Calculated properties

Ba2SnTe4 (space group P21/c) by r²SCAN+rVV10 => electron effective mass me* at 20° from the (001) normal 0.51 m₀, b-axis electron effective mass 0.66 m₀, conduction-band effective mass at 20° from the a axis 2.2 m₀
C20H28MgNa2O26 (space group C2/m, #12) by r²SCAN+rVV10 => E(VB) − E(VB−1) 0.00 eV
SrY2H8 (space group Immm) by r2SCAN => mh* along a 0.17 m₀, hole effective mass along the b axis 0.23 m₀, mh* along c 0.67 m₀
MgV6Ge6 (space group P6/mmm, #191) by r2SCAN => resistivity × MFP, worst axis 30.9 ×10⁻¹⁶ Ω m²